HSE gives La2TaNbP4O24S2 [P1] an atomic volume of 15.8 Å^3/atom.
DFT-LDA predicts that Ti4CN3 [Pm-3m] has an atomic volume of 9.2 Å^3/atom.
r²SCAN predicts that the (100) facet of Pd5B2 [C2/c] has a WF of 4.54 eV.
r2SCAN+rVV10 predicts that MoSr3O6 [R-3] has a mass density of 5.14 g/cc, an energy above the lowest-energy combination of other phases of 39 meV atom⁻¹ and a cohesive energy of 5.79 eV/atom.
r2SCAN+rVV10 predicts that interstitial F in Ge2AsTe6 [C2/c] (remark: with the framework broken) has a F–host binding energy for a single guest atom of 2.58 eV.
r2SCAN+rVV10 predicts that the (111) facet of HfNa2Te3 [C2/m] has a surface formation energy of 0.49 J/m².
r²SCAN gives the (130) facet of CoTi4N2 [Cmcm] a r2SCAN energy change on adsorption of H2 without dissociation of -0.38 eV.
HSE predicts that OsHo4Te [P21/m] (remark: 4f levels left out) has a computed band-gap energy of 0.00 eV.
r2SCAN+rVV10 predicts that KBa4Sb3O [I4/mcm] has a mass density of 4.98 g/cc, an energy above the lowest-energy combination of other phases of -42 meV atom⁻¹ and a cohesive energy of 3.92 eV/atom.
r²SCAN predicts that ZrHfO [P21/c] has an atomic volume of 15.6 Å^3/atom.
r²SCAN gives ZnIrZr [Pnma] a computed band-gap energy of 0.00 eV.
r²SCAN gives the (001) facet of VTa2B4 [Immm] a WF of 4.26 eV.
the RPA on formation and cohesion (on r2SCAN's orbitals) gives InAg5Ca [I-4m2] a cohesive energy in the random-phase approximation of 2.71 eV/atom.
r2SCAN+rVV10 gives a neutral germanium vacancy defect in ZrGeTe3 [Pnma] a M_tot(with vacancy) − M_tot(pristine) of 0.00 Bohr magnetons.
HSE gives Li2SiF6 [P321] a computed band-gap energy of 11.14 eV.
r²SCAN predicts that hydrogen at an interstitial site in CuZr2As [P21/m] has a H–host binding energy for a single guest atom of 0.76 eV, a ΔV_rel(H_i) of 0.4 Å^3 and a M_tot(host cell + one H atom) − M_tot(host cell) of 0.00 Bohr magnetons.
r2SCAN+D4 predicts that Ta3SiTe6 [Pnma] has a net magnetization of 0.00 μ_B/atom.
GGA-PBEsol gives the (100) facet of InNi4Zr [F-43m] (no spin) a surface formation energy of 2.03 J/m².
HSE gives ULi2O4 [Pnma] a computed direct gap Eg^dir of 4.04 eV.
G₀W₀@r2SCAN gives ScY3O6 [R-3] (start: r²SCAN) a min. Eg^dir (G0W0, r2SCAN start) of 6.80 eV and an energy difference between the lowest direct and fundamental quasiparticle gaps (G₀W₀, r²SCAN starting point) of 0.00 eV.
r2SCANh gives GaLu15O16Se8 [Cm] an E_form of -3.24 eV/atom.
r²SCAN gives SnKO2 [P-1] an atomic volume of 17.6 Å^3/atom.
r2SCAN+U predicts that CeMoF6 [Fm-3m] has an atomic volume of 20.8 Å^3/atom.
r²SCAN predicts that ZnCdS2 [I-42d] has a modulus of rigidity of 25 GPa and a Young's modulus (Y) of 66 GPa.